{"compound": "CsAlP2Se6S", "space_group": "C2, no. 5", "method": "r2SCAN+rVV10", "energy spacing of the two uppermost valence bands [eV]": 0.09}
{"compound": "FeB2", "space_group": "Pnma, no. 62", "method": "r²SCAN", "energy spacing of the two uppermost valence bands [eV]": 0.00}
{"compound": "CsTl2NbS4", "space_group": "I-42m", "method": "r2SCAN+rVV10", "energy spacing of the two uppermost valence bands [eV]": 0.24}
{"compound": "Rb4PdAs2S8", "space_group": "P-1, no. 2", "method": "r2SCAN+rVV10", "energy spacing of the two uppermost valence bands [eV]": 0.00}
{"compound": "LiErSeS", "space_group": "R3m, no. 160", "method": "r²SCAN", "energy spacing of the two uppermost valence bands [eV]": 0.00}
{"compound": "Tb2ErN3", "space_group": "P-3m1", "method": "r²SCAN", "energy spacing of the two uppermost valence bands [eV]": 0.00}
{"compound": "C23H27BrO4", "space_group": "P1, no. 1", "method": "r2SCAN+rVV10", "energy spacing of the two uppermost valence bands [eV]": 0.93}
{"compound": "TlAgHgS2", "space_group": "C2/m, no. 12", "method": "r2SCAN+rVV10", "energy spacing of the two uppermost valence bands [eV]": 0.39}
{"compound": "K2S2", "space_group": "P63/mmc", "method": "r2SCAN+rVV10", "energy spacing of the two uppermost valence bands [eV]": 0.00}
{"compound": "Ag2CuPSe4", "space_group": "I-4, no. 82", "method": "r²SCAN", "energy spacing of the two uppermost valence bands [eV]": 0.00}
{"compound": "Ca2RuH6", "space_group": "Fm-3m, no. 225", "method": "r²SCAN", "energy spacing of the two uppermost valence bands [eV]": 0.00}
{"compound": "SnV2O7", "space_group": "Pa-3, no. 205", "method": "r²SCAN", "energy spacing of the two uppermost valence bands [eV]": 0.00}
{"compound": "GeO2", "space_group": "Cc, no. 9", "method": "r²SCAN", "energy spacing of the two uppermost valence bands [eV]": 0.09}
{"compound": "C3H10ClN3S", "space_group": "P-1, no. 2", "method": "r2SCAN+rVV10", "energy spacing of the two uppermost valence bands [eV]": 0.06}
{"compound": "TiTcRhGe", "space_group": "F-43m", "method": "r²SCAN", "energy spacing of the two uppermost valence bands [eV]": 0.00}
{"compound": "K4Cd2PbSn", "space_group": "Amm2, no. 38", "method": "r²SCAN", "energy spacing of the two uppermost valence bands [eV]": 0.45}
{"compound": "C10H8Br2N2Zn", "space_group": "P-1, no. 2", "method": "r2SCAN+rVV10", "energy spacing of the two uppermost valence bands [eV]": 0.01}
{"compound": "Cs3Br2Cl", "space_group": "Immm, no. 71", "method": "r2SCAN+rVV10", "energy spacing of the two uppermost valence bands [eV]": 0.00}
{"compound": "ZnBeGe2N4", "space_group": "I-4, no. 82", "method": "r²SCAN", "energy spacing of the two uppermost valence bands [eV]": 0.00}
{"compound": "BaBiO2I", "space_group": "Cmcm, no. 63", "method": "r²SCAN", "energy spacing of the two uppermost valence bands [eV]": 0.39}
{"compound": "Y2GeTaN5", "space_group": "Cmc21, no. 36", "method": "r²SCAN", "energy spacing of the two uppermost valence bands [eV]": 0.08}
{"compound": "La4N2S3", "space_group": "Pnnm, no. 58", "method": "r²SCAN", "energy spacing of the two uppermost valence bands [eV]": 0.00}
{"compound": "BaAgAuSiTe4", "space_group": "C2, no. 5", "method": "r2SCAN+rVV10", "energy spacing of the two uppermost valence bands [eV]": 1.10}
{"compound": "NaTlTeF6", "space_group": "P-31c, no. 163", "method": "r²SCAN", "energy spacing of the two uppermost valence bands [eV]": 0.39}
{"compound": "TlMgF5", "space_group": "C2/c", "method": "r²SCAN", "energy spacing of the two uppermost valence bands [eV]": 0.00}
{"compound": "ordered RbHg0.5Cd0.5Cl3", "space_group": "I4/m, no. 87", "method": "r2SCAN+rVV10", "energy spacing of the two uppermost valence bands [eV]": 0.06}
{"compound": "Cs2LiAuCl6", "space_group": "I4/mmm", "method": "r2SCAN+rVV10", "energy spacing of the two uppermost valence bands [eV]": 0.00}
{"compound": "La3ZnAlS7", "space_group": "P63, no. 173", "method": "r²SCAN", "energy spacing of the two uppermost valence bands [eV]": 0.00}
{"compound": "NaAgC5O5·2H2O", "space_group": "Pbcm, no. 57", "method": "r2SCAN+rVV10", "energy spacing of the two uppermost valence bands [eV]": 0.03}
{"compound": "n-decane (C10H22)", "method": "r2SCAN+rVV10", "energy spacing of the two uppermost valence bands [eV]": 0.00}
{"compound": "LaScF6", "space_group": "Fm-3m", "method": "r²SCAN", "energy spacing of the two uppermost valence bands [eV]": 0.00}
{"compound": "La2Ti2O5Se2", "space_group": "C2/m, no. 12", "method": "r²SCAN", "energy spacing of the two uppermost valence bands [eV]": 0.01}